Simulation summary

compound & space group & system & measured & theory & remark & result \\
\hline
PbSrTi$_{2}$O$_{6}$ & P4/mmm, No. 123 & at p = 6 GPa & - & PET-OMat-S (machine-learned potential) & - & cell volume per atom 12 Å3/atom \\
V$_{6}$NiBi$_{2}$ & P$\bar{6}$2m, No. 189 & - & - & DFT-r2SCAN & - & density of states N(E) averaged over approximately E$_{F}$ ± 0.2 eV 1.065 states/eV per atom; modulus of rigidity (Hill average) 38.74 GPa; E$_{VRH}$ 106.1 GPa; C$_{11}$ 191.2 GPa; C$_{12}$ 124.1 GPa; C$_{13}$ 105.2 GPa \\
TaSe2 & R-3m & +2.4% uniaxial strain along [1-100], other dimensions held & - & r²SCAN+D3(BJ) & - & density of states N(E) averaged over approximately E$_{F}$ ± 0.2 eV 0.569 states/eV per atom; mean Fermi speed 4.824 10⁵ m/s; ΔE vs. the undeformed cell 5.093 meV atom⁻¹; axial stress under uniaxial loading (tensile positive) 2.961 GPa \\
La2Fe2O3S2 & I4/mmm & -2.4% uniaxial strain along [110] & - & PBEsol+DMFT & - & largest long-lived d-shell local moment in the paramagnetic state 3.781 μ_B; largest instantaneous d-electron local moment 3.813 μ_B \\
YRhH6 & R-3m & -2% uniaxial strain along [0001] & - & PBE0 & - & calculated E$_{g}$ (direct) 3.727 eV \\
C4H16Cl4FeN2 & P21/c & - & - & HISS & - & magnetic moment per atom 0.1 μB per atom \\
Sc4Pt2PdCu & R-3m & - & - & DFT-r2SCAN & - & a-axis lattice constant 4.633 Å; lattice parameter c 22.71 Å; crystal density 8.729 g/cm3; avg. NN distance r$_{NN}$ 2.821 Å \\
FeCu$_{4}$S$_{5}$ & I$\bar{4}$, No. 82 & - & - & DFT-PBEsol & - & density of states N(E) averaged over approximately E$_{F}$ ± 0.2 eV 0.572 states/eV per atom; spin polarization near the Fermi level 37.71 %; largest local magnetic moment (spin contribution) 2.005 μ_B \\
Hf$_{2}$S$_{3}$Se & C2/m, No. 12 & - & - & rev-vdW-DF2 & - & mean bond length between the Hf site and its 6 nearest neighbours 2.576 Å \\
Rh & - & +2% [110] uniaxial strain, lateral dimensions fixed & - & r²SCAN-L & - & density of states N(E) averaged over approximately E$_{F}$ ± 0.2 eV 1.451 states/eV per atom; mean Fermi speed 5.588 10⁵ m/s; ΔE vs. the undeformed cell 7.946 meV atom⁻¹; axial stress under uniaxial loading (tensile positive) 8.757 GPa \\
Ge$_{2}$Sb$_{2}$Se$_{5}$ & P$\bar{3}$m1, No. 164 & 29% unlike-species pairs, P$\bar{3}$m1 ordering & - & r²SCAN+rVV10 & - & cell volume per atom 25 Å3/atom \\
hcp Al & P63/mmc & +1.8% shear strain between [0001] and [11-20] & unstrained Al (phase not stated): band gap = 0 eV (a metal, no gap) & BEEF-vdW & - & calculated band gap 0.0 eV \\
HgZnSe2 & P-4m2 & Pm order with 67% unlike pairs & - & DFT-HSE06 & - & calculated band gap 0.9 eV \\
CdAt2 & I-42d & - & - & mTASK & - & effective mass of electrons 0.46 m_0 \\
SbAuF6 & R-3 & - & - & DFT (LDA) & doubtful: it relaxed to a cell whose proportions differ from the given one's by over 8% & calculated band gap 0.0 eV \\
Ti3VAl2N2 & P-3m1 & P-3m1 order with 17% unlike pairs & - & MACE-MPA-0 (machine-learned potential) & - & enthalpy of formation -1.1 eV/atom \\
YScIn$_{2}$N$_{4}$ & I$\bar{4}$m2, No. 119 & - & - & DFT (LDA) & - & effective mass of electrons 0.22 m_0 \\
Na2InAlTe4 & I-4 & - & - & WC & - & min. optical phonon freq. at Γ (imag. as negative) 35.47 1/cm \\
MnFe$_{2}$PtPd$_{2}$ & P4mm, No. 99 & - & - & DFT-PBEsol & - & enthalpy of formation -0.1 eV/atom \\
SnGeSe$_{2}$ & P2$_{1}$/m, No. 11 & - & - & rMS-RPBEl & doubtful: it includes the strain energy of another functional's geometry & total energy with respect to the P21/c-ordered phase 8.020 meV atom⁻¹ \\
Sc3In3TiSe8 & R-3m & - & - & MACE-MPA-0 (machine-learned potential) & without LO-TO splitting & highest optical phonon frequency at Γ 263 1/cm \\
NpF$_{3}$ & P6$_{3}$/m, No. 176 & - & - & SevenNet-0+D3(BJ) (machine-learned potential) & - & min. optical phonon freq. at Γ (imag. as negative) 61.16 1/cm \\
BaTi2O5 & Pnma & +0.8% uniaxial strain along [010] & - & DFT-r2SCAN & - & orientationally averaged effective hole mass (harmonic average) 3.241 m_0; ΔE vs. the undeformed cell 0.415 meV atom⁻¹; axial stress under uniaxial loading (tensile positive) 1.320 GPa \\
tetradymite-type Bi2SeTe2 & R-3m & - & - & optB88-vdW & - & modulus of rigidity (Hill average) 18.06 GPa; E$_{VRH}$ 45.21 GPa; C$_{11}$ 71.19 GPa; C$_{12}$ 18.69 GPa; C$_{13}$ 19.32 GPa \\
TiZr$_{2}$Ru$_{4}$Ge$_{2}$Si$_{2}$ & Immm, No. 71 & - & - & DFT-PBEsol & - & enthalpy of formation -0.7 eV/atom \\
Cd$_{4}$Cu$_{2}$S$_{5}$O & C2/m, No. 12 & at p = 10 GPa & - & DFT-PBEsol & - & longest center-to-vertex distance in the S coordination polyhedron 2.242 Å; relative change in volume ΔV/V$_{0}$ -9.854 % \\
Li$_{7}$Mn$_{5}$O$_{12}$ & P2/m, No. 10 & - & - & optB86b-vdW & - & magnetic moment per atom 0.5 μB per atom \\
ScGe2SbTe5 & P3m1 & -2% biaxial strain in the (0001) plane & - & r²SCAN+rVV10 & - & calculated E$_{g}$ (direct) 0.375 eV \\
Ti$_{3}$RuPt$_{2}$Si$_{3}$ & P3m1, No. 156 & - & - & MACE-MPA-0 (machine-learned potential) & - & modulus of rigidity (Hill average) 29.61 GPa; E$_{VRH}$ 82.78 GPa; C$_{11}$ 200.1 GPa; C$_{12}$ 113.1 GPa; C$_{13}$ 109.2 GPa; C$_{33}$ 162.3 GPa \\
CoAuAl & F-43m & - & - & DFT-PBEsol & not the ground state & enthalpy of formation 0.2 eV/atom \\
Ti3MoAl2 & Cmmm & - & - & PET-MAD-S 1.6 (machine-learned potential) & - & cell volume per atom 16 Å3/atom \\
L12 PuPd$_{3}$ & - & - & - & DFT-r2SCAN & not the ground state & magnetic moment per atom 0.0 μB per atom \\